formula & symmetry & method & result \\
\hline
CaFeF5 & C2/c, no. 15 & r²SCAN+U & d_NN(Fe–F) 1.89 Å; d_NN(Ca–F) 2.21 Å \\
KNpB12 & Fm-3m, no. 225 & DFT (r2SCAN) & nearest-neighbour B–B distance 1.68 Å; d_NN(K–B) 3.06 Å; d_NN(Np–B) 3.06 Å \\
Ba3Zn2 & P4/mbm & DFT (r2SCAN) & nearest-neighbour Zn–Zn distance 2.52 Å; d_NN(Ba–Zn) 3.46 Å \\
Y3Ru2Pt & P4/mmm, no. 123 & DFT (r2SCAN) & d_NN(Y–Ru) 2.92 Å; d_NN(Y–Pt) 2.99 Å \\
CsCl-type ScAg & - & DFT (r2SCAN) & d_NN(Sc–Ag) 2.96 Å \\
CsPu3F10 & Cm & DFT (r2SCAN) & d_NN(Pu–F) 2.29 Å; d_NN(Cs–F) 2.94 Å \\
CuZnSe2 & Cm, no. 8 & DFT (r2SCAN) & d_NN(Cu–Se) 2.36 Å; d_NN(Zn–Se) 2.43 Å \\
Sc2Pd4In3 & P-3m1, no. 164 & DFT (r2SCAN) & d_NN(Sc–Pd) 2.75 Å; d_NN(Pd–In) 2.76 Å \\